At the HSE level, the Pd_Al defect in wurtzite aluminum nitride (charge +1, spin 1, about C3v symmetry, nucleus: N with 3 Al at 1.88 to 1.91 Å and 1 Pd at 2.04 Å, 2.04 Å from the atom with the most spin, mean of 3 alike) shows a smallest-magnitude principal value of the ¹⁴N hyperfine tensor of 0.56 MHz, an intermediate-magnitude principal value of the ¹⁴N hyperfine tensor of 4.53 MHz, a largest-magnitude principal value of the ¹⁴N hyperfine tensor of 23.2 MHz and a core-polarization correction to the ¹⁴N Fermi-contact hyperfine coupling of -8.47 MHz.